Simulation summary

## BaCoSi (space group P4/nmm)
MACE-MPA-0 (machine-learned potential) results
lowest optical phonon at the zone centre (negative if imaginary): 59.49 cm⁻¹

## Mg3Zr4 (space group P63/m)
DFT-PBEsol results
density of states within about 0.4 eV of the Fermi level: 0.881 states/eV per atom

## CuFe2Ge2 (space group Pmma), neutral Fe-on-Ge antisite (6-fold site), 30-atom cell
DFT-PBEsol results
remark: doubtful
density of states within about 0.4 eV of the Fermi level: 0.785 states/eV per atom
spin polarisation near the Fermi level: -10.32 %
net spin moment of the cell: 5.631 μB
largest spin moment on one atom: 2.716 μB

## distrontium cuprate (Sr₂CuO₃) (space group Immm), Ru at the Cu position, 1 in 5
r2SCAN+D3(BJ) results
density of states within about 0.4 eV of the Fermi level: 0.169 states/eV per atom
spin polarisation near the Fermi level: -45.73 %
net spin moment of the cell: 3.95 μB
largest spin moment on one atom: 1.770 μB